According to DFT (r2SCAN), Y2SnSe (yttrium tin selenide) (space group R-3m, #166) has a mean absorption of a small sphere in water from 700 to 1350 nm of 7.7 μm² per μm³ and a mean absorption of a small sphere in water from 400 to 700 nm of 16.7 μm² per μm³.
At the DFT (r2SCAN) level, Zr2Ag intermetallic (space group I4/mmm, #139) shows a mean absorption of a small sphere in water from 700 to 1350 nm of 4.2 μm² per μm³ and a mean absorption of a small sphere in water from 400 to 700 nm of 13.2 μm² per μm³.
According to DFT (r2SCAN), IrSn2 (space group Fm-3m) has a mean absorption of a small sphere in water from 700 to 1350 nm of 6.9 μm² per μm³ and a mean absorption of a small sphere in water from 400 to 700 nm of 20.0 μm² per μm³.
At the DFT (r2SCAN) level, alpha-Pt2Si shows a mean absorption of a small sphere in water from 700 to 1350 nm of 4.4 μm² per μm³ and a mean absorption of a small sphere in water from 400 to 700 nm of 19.8 μm² per μm³.
At the DFT (r2SCAN) level, B2 TiRu (space group Pm-3m) shows a mean absorption of a small sphere in water from 700 to 1350 nm of 2.7 μm² per μm³ and a mean absorption of a small sphere in water from 400 to 700 nm of 6.3 μm² per μm³.
According to DFT (r2SCAN), V2Ni intermetallic (space group I4/mcm, #140) has a mean absorption of a small sphere in water from 700 to 1350 nm of 3.1 μm² per μm³ and a mean absorption of a small sphere in water from 400 to 700 nm of 9.0 μm² per μm³.
At the DFT (r2SCAN) level, Heusler LiNi2Ge (space group Fm-3m, #225) shows a mean absorption of a small sphere in water from 700 to 1350 nm of 7.8 μm² per μm³ and a mean absorption of a small sphere in water from 400 to 700 nm of 25.2 μm² per μm³.
At the DFT (r2SCAN) level, MnP-type PtSi shows a mean absorption of a small sphere in water from 700 to 1350 nm of 9.0 μm² per μm³ and a mean absorption of a small sphere in water from 400 to 700 nm of 10.2 μm² per μm³.
At the DFT (r2SCAN) level, Pt2Si3 (platinum silicide) (space group P6_3/mmc, #194) shows a mean absorption of a small sphere in water from 700 to 1350 nm of 7.4 μm² per μm³ and a mean absorption of a small sphere in water from 400 to 700 nm of 16.2 μm² per μm³.
According to r2SCAN+rVV10, Lu2CdIn4Sn (space group I4/mmm) has a mean absorption of a small sphere in water from 700 to 1350 nm of 3.2 μm² per μm³ and a mean absorption of a small sphere in water from 400 to 700 nm of 12.6 μm² per μm³.
According to DFT (r2SCAN), ScMgCu4 (space group F-43m) has a mean absorption of a small sphere in water from 700 to 1350 nm of 3.7 μm² per μm³ and a mean absorption of a small sphere in water from 400 to 700 nm of 18.7 μm² per μm³.
According to r2SCAN+rVV10, Y3GeC (space group Pm-3m) has a mean absorption of a small sphere in water from 700 to 1350 nm of 5.3 μm² per μm³ and a mean absorption of a small sphere in water from 400 to 700 nm of 15.2 μm² per μm³.
According to DFT-PBE, Ta2W5Ru intermetallic (space group P4/mmm, #123) (wavelength: 633, thickness: 10) has a mean absorption of a small sphere in water from 700 to 1350 nm of 3.7 μm² per μm³ and a mean ε2 of the transitions between bands from 800 to 2500 nm of 58.5.
According to DFT (r2SCAN), RbPt4Si4 (rubidium platinum silicide) (space group I4/m, #87) has a mean absorption of a small sphere in water from 700 to 1350 nm of 3.2 μm² per μm³ and a mean absorption of a small sphere in water from 400 to 700 nm of 6.5 μm² per μm³.
According to DFT (r2SCAN), VNiSb (vanadium nickel antimonide) (space group P6_3/mmc, #194) has a mean absorption of a small sphere in water from 700 to 1350 nm of 5.8 μm² per μm³ and a mean absorption of a small sphere in water from 400 to 700 nm of 14.7 μm² per μm³.
At the DFT-PBEsol level, CaPt2Si2 (calcium platinum silicide) (space group I4/mmm, #139) (wavelength: 633, thickness: 10) shows a mean absorption of a small sphere in water from 700 to 1350 nm of 5.5 μm² per μm³ and a mean ε2 of the transitions between bands from 800 to 2500 nm of 34.9.